Calculated properties

Task: estimate the optB88-vdW//rev-vdW-DF2 result for the conversion of adsorbed CH3CH2OH to adsorbed CH2CH2OH plus adsorbed hydrogen on Ru(0001) covered beforehand by 1.3 hfac per nm² (1.59 nm² cell, hfac: hexafluoroacetylacetonate) (remark: not checked against measurements).
Answer: reaction energy with each species adsorbed separately 0.02 eV

Q: What does RPBE//rev-vdW-DF2 give for the reaction NH* → H* + N* on Ir(211) precovered with 9.1 NH per nm² (1.09 nm² cell) (remark: the barrier may be too high, as the path starts above the reactants' lowest state; the layer rearranges into a higher form than its reference, and a lower one may exist)?
A: The intrinsic activation energy of the surface step, from the adsorbed reactant is 1.31 eV and the ΔE_TS relative to the clean surface (gas-phase reference for both) is 1.37 eV.

Task: estimate the DD-r2SCAN result for hydrogen in an interstitial position in zircon-type O4SiZr (M_tot = 0 μ_B at q = +1, M_tot = 1 μ_B at q = 0) (remark: one charge is never the lowest (negative U); such values missed their lab check).
Answer: emission FWHM at 0 K for hole capture in charge state 0 0.59 eV

Q: What does r2SCAN on HSE06 geometries give for Mg on Si's site next to P on C's site in 4H-SiC (P63mc) (4H polytype, charge +1, spin 1, on the quasi-cubic site of C and the quasi-cubic site of Si, about Cs symmetry, nucleus: Mg with 4 C at 2.02 to 2.44 Å and 1 P at 2.36 Å, part of the defect, 2.11 Å from the atom with the most spin)?
A: The ²⁵Mg nuclear quadrupole coupling constant is -12.5 MHz and the spin density integrated over the atom's Voronoi cell is 0.092 electrons.

Task: estimate the PBEsol on r2SCAN geometries result for tin diffusion via vacancies in CZr (Fm-3m) (substitutional on the Zr site, paired with a Zr vacancy, chemical potentials limited by the elemental phases or spontaneous vacancy formation, competing compounds neglected) (remark: the same calculation in r2SCAN missed its lab check; a lower path may be missing; diffusion in real samples may be far faster).
Answer: diffusion activation energy at the equilibrium vacancy concentration under Zr-rich conditions 10.56 eV and diffusion activation energy at the equilibrium vacancy concentration under C-rich conditions 9.59 eV

Task: estimate the r2SCAN+rVV10 result for AsH3 adsorbed on amine-functionalized monoclinic HfO2(001) with bridging NH2 and bridging OH at 3.8 and 3.8 per nm², respectively (adsorbed without dissociation, 0.95/nm²) (remark: the surface is metastable, as it has a lower form).
Answer: net atoms-in-molecules (Bader) charge on the adsorbate 0.04 e and vacuum level shift upon adsorption -0.22 eV

Q: What does r2SCAN meta-GGA give for lanthanum-doped c-SrTiO3 (Pm-3m) (La on 12.5% of Sr sites, 2.1×10²¹ La atoms per cm³) (periodic array of neutral dopants, at the undoped r2SCAN lattice, site symmetry m-3m) (remark: not checked against measurements; forms that distort the whole host were lower)?
A: The average distance from La to its nearest neighbors is 2.718 Å, the distance of La from the ideal lattice position is 0.00 Å and the mean undoped-host bond length at the substitution site is 2.762 Å.

Task: estimate the optB88-vdW//rev-vdW-DF2 result for *SiI2N(CH3)2 → *SiIN(CH3)2 + *I on Mo5Si3(110) (Si-terminated) (remark: not checked against measurements).
Answer: reaction energy with each species adsorbed separately -0.96 eV

Q: What does DFT-LDA give for the polar Pca2₁ phase of ZrO2 with 12.5 cat.% La and 6.25 cat.% W (cell and ions relaxed to zero stress, single Zr26La4W2O64 SQS cell, single-domain state, 1 along the long axis, 3 along P measured from the fluorite phase) (remark: not checked against measurements)?
A: The piezoelectric strain constant d33 is -9.4 pm/V, the piezoelectric strain constant d31 is 2.0 pm/V, the piezoelectric strain constant d32 is 3.1 pm/V, the piezoelectric strain constant d15 is 1.7 pm/V, the piezoelectric strain constant d24 is 22.9 pm/V and the thin-film piezoelectric coefficient d33,f along c, substrate-clamped is -7.35 pm/V.

Task: estimate the HSE06 hybrid DFT result for diffusion of interstitial silver in rhombohedral AlLaO3 (path: the lowest for long-range travel, charge +2) (remark: rough, as the host's stress is far from linear; the supercell may bias an open shell's anisotropy; depends on the cell's size; not checked against measurements).
Answer: ∂E_m/∂ε_biax in the (001) plane, tensile strain positive -84 meV/%, min. dE_m/dε over orientations (uniaxial stress ∥ [100], tensile ε > 0) -101 meV/% and highest change in migration barrier per unit tensile strain over all orientations, uniaxial stress along [100] 71 meV/%

Q: What does r2SCAN with semicore states give for an O atom (bonded to 2 In and 1 Ga at 1.89 to 2.19 Å) in In-Ga-Zn oxide (amorphous, 2:1:3 metal atomic ratio) (pristine, quenched model 6) (remark: such values missed their lab check; a learned potential made the glass)?
A: The oxygen-17 quadrupolar coupling C_Q is 5.48 MHz.

Q: What does rev-vdW-DF2//r2SCAN+rVV10 give for the removal of one surface atom as GaCl3(g) on NH2/H-terminated GaN(10-10) (NH2 on every top Ga, H on every top N) with 4.1 HCl nm⁻² adsorbed (0.99 nm² surface cell) (remark: not checked against measurements; an upper bound)?
A: The removal energy at the easiest site found, with any ligands taken from the surface is 4.52 eV.